First-principles data

Q: What does DD-r2SCAN give for Be on C's site in 4H-SiC (P63mc) (in its lowest form at each charge) (remark: the same atoms are lower as another defect; the spin is unsure; not checked against measurements)?
A: The transition level above valence band (0/-1) is 1.90 eV, the pressure coefficient of the transition level's height above the valence band (0/-1) is 4 meV/GPa and the pressure coefficient of the transition level's depth below the conduction band (0/-1) is -1 meV/GPa.
In the lab, SiC (phase not stated) shows a defect level above the valence band of 0.42 eV (for Be, acceptor, first of two levels, simplified model analysis, Hall measurements).

Task: estimate the r2SCAN+rVV10 with HSE06 band edges result for the Sn_As defect in α-As2Te3 (C2/m) (4i lattice site, nearest-neighbour shell of 6 Te atoms, mean separation 2.87 Å) (remark: spin-orbit coupling matters here, and is left out; a charge may not be stable; this method missed its lab check).
Answer: transition level above valence band (+1/0) 0.43 eV, transition level below conduction band (+1/0) 0.34 eV, transition level above valence band (0/-1) 0.49 eV and transition level below conduction band (0/-1) 0.27 eV